Calculated properties

In8P3Sb5 (R3m, #160), neutral vacant In site (site 8 of 8), 48-atom cell by PBEsol+D3(BJ) -> calculated electronic gap between occupied and empty levels 0.000 eV